Simulation summary

1. BaSrCd4In2Ga2 (No. 38): DFT-HSE06 electronic density of states near the Fermi level (within about 0.2 eV) 0.353 states/eV per atom, Voigt–Reuss–Hill shear modulus 24.73 GPa, Hill-averaged Young's modulus 62.21 GPa, Poisson's ratio (Voigt–Reuss–Hill average) 0.258, polycrystalline longitudinal sound velocity 3.411 km s⁻¹, shear sound speed (polycrystalline) 1.949 km s⁻¹
2. Sr3SiO5 (No. 215), at the lattice parameters of Ba3SiO5: DFT-HSE06 average nearest-neighbor distance 2.127 angstrom, average Sr-site bond length (6 nearest neighbors) 2.710 angstrom